DFT results

[PET-OMat-S (machine-learned potential)] CaMnAs (space group No. 129), 4.5 GPa: mean atomic volume = 18.0 Å³ per atom
[HSE] Na4BaAs2 (space group No. 166), (10-10) biaxial strain, ε = +1%: calculated band gap = 1.14 eV
[r²SCAN] LT-TiPtGe, +2.4% equibiaxial strain in (110), other strain components zero (remark: doubtful): conduction-band effective mass = 0.58 m0
[GW (G0W0@PBE)] SrCa2Sc4O9 (space group No. 155): calculated band gap = 5.72 eV
[WC] Sn2C3Si3 (space group Amm2) (remark: doubtful: it includes the strain energy of another functional's geometry): enthalpy of formation = 0.72 eV per atom
[rev-vdW-DF2] Re2GaC (space group C2/m): density of states N(E) averaged over approximately EF ± 0.2 eV = 0.549 states/eV per atom
[GGA-PBEsol] LuAuSnS3 (space group No. 63): calculated Eg^dir = 0.949 eV
[PBEsol+SOC] TiVSn2S8 (space group No. 164): density of states N(E) averaged over approximately EF ± 0.4 eV = 0.285 states/eV per atom, largest atomic spin magnetic moment = 1.110 Bohr magnetons, largest orbital moment magnitude on any atom = 0.013 Bohr magnetons